DFT results

crystal & symmetry & method & result \\
\hline
ScHf$_{5}$Zr$_{2}$ & No. 42 & r²SCAN & elastic stiffness constant C$_{44}$ 54.6 GPa; elastic stiffness constant C$_{55}$ 59.0 GPa; elastic stiffness constant C$_{66}$ 54.6 GPa \\
NiCo5Se8 & F-43m & r²SCAN & elastic stiffness constant C$_{11}$ 141 GPa; elastic stiffness constant C$_{12}$ 64.7 GPa; elastic stiffness constant C$_{44}$ 47.3 GPa \\
MnCoNi$_{2}$ & No. 123 & r²SCAN & elastic stiffness constant C$_{11}$ 224 GPa; elastic stiffness constant C$_{12}$ 134 GPa; elastic stiffness constant C$_{13}$ 152 GPa; elastic stiffness constant C$_{33}$ 254 GPa; elastic stiffness constant C$_{44}$ 131 GPa; elastic stiffness constant C$_{66}$ 116 GPa \\
Sc$_{2}$ZrZn & No. 123 & r²SCAN & elastic stiffness constant C$_{11}$ 124 GPa; elastic stiffness constant C$_{12}$ 43.3 GPa; elastic stiffness constant C$_{13}$ 57.8 GPa; elastic stiffness constant C$_{33}$ 107 GPa; elastic stiffness constant C$_{44}$ 61.8 GPa; elastic stiffness constant C$_{66}$ 41.2 GPa \\
MnAlO3 & P-1 & r2SCAN+U & elastic stiffness constant C$_{11}$ 392 GPa; elastic stiffness constant C$_{12}$ 151 GPa; elastic stiffness constant C$_{13}$ 139 GPa; elastic stiffness constant C$_{22}$ 345 GPa; elastic stiffness constant C$_{23}$ 121 GPa; elastic stiffness constant C$_{33}$ 383 GPa \\
orthorhombic Cu2GeSe3 & Imm2 & r²SCAN & elastic stiffness constant C$_{44}$ 41.9 GPa; elastic stiffness constant C$_{55}$ 40.0 GPa; elastic stiffness constant C$_{66}$ 19.3 GPa \\
Mn3RhSe6 & R3 & r²SCAN & elastic stiffness constant C$_{11}$ 118 GPa; elastic stiffness constant C$_{12}$ 56.5 GPa; elastic stiffness constant C$_{13}$ 59.5 GPa; elastic stiffness constant C$_{33}$ 102 GPa; elastic stiffness constant C$_{44}$ 30.1 GPa; elastic stiffness constant C$_{14}$ -0.8 GPa \\
Sc5Zr5As6 & Amm2 & r²SCAN & elastic stiffness constant C$_{11}$ 223 GPa; elastic stiffness constant C$_{12}$ 55.9 GPa; elastic stiffness constant C$_{13}$ 51.6 GPa; elastic stiffness constant C$_{22}$ 218 GPa; elastic stiffness constant C$_{23}$ 81.0 GPa; elastic stiffness constant C$_{33}$ 212 GPa \\